Simulation summary

* monoclinic silver carbonate, Zr$_\text{Ag}$, 1 in 12: optB88-vdW (remark: doubtful: it includes the strain energy of another functional's geometry) substitution energy E$_{sub}$ -3.34 eV
* TaMn$_{2}$Ge [P4/mmm], Hf$_\text{Ta}$, 1 in 8: r2SCAN (remark: doubtful: it includes the strain energy of another functional's geometry) substitution energy E$_{sub}$ -0.23 eV
* Pd5S2 [P-1], Cu substituting for Pd (10-fold site), 1 in 20: vdW-DF3-opt1 (remark: doubtful: it includes the strain energy of another functional's geometry) substitution energy E$_{sub}$ 0.10 eV
* monazite-type lanthanum vanadate, Nb$_\text{V}$, 1 in 4: r2SCAN substitution energy E$_{sub}$ -0.18 eV